DFT results

| Compound | Space group | Method | Result |
|---|---|---|---|
| Y$_{4}$Zr | I4/m | DFT (LDA) | density of states within about 0.2 eV of the Fermi level 1.437 states/eV per atom |
| CaSWO6 | P3 | SevenNet-0 (machine-learned potential) | bulk modulus 46 GPa |